Simulation summary

cubic aluminum antimonide, point defect Mg_Al / DD-RSH-CAM (remark: spin-orbit coupling matters here, and is left out; may be too deep; this method missed its lab check) / transition level above valence band (0/-1) 0.26 eV / transition level below conduction band (0/-1) 1.53 eV